DFT results

hydrogen interstitial close to the amorphous Al2O3/amorphous InGa3Zn2O8 interface, z = 0.6 Å into a-InGa3Zn2O8 (z = 0 at interface 1), nearest bonded atoms 1 O at q = +1 and 1 Zn at q = -1
functional: HISS
remark: one site in one model; a metastable level in HSE06; the same calculation in HSE06 missed its lab check
ε(0/-1) − E_VBM, a-InGa3Zn2O8: 2.21 eV